Simulation summary

crystal, symmetry, case, functional, VBM depth below vacuum [eV]
CsLa2CuSe4, Cmcm, (130) surface, r²SCAN+rVV10, 4.22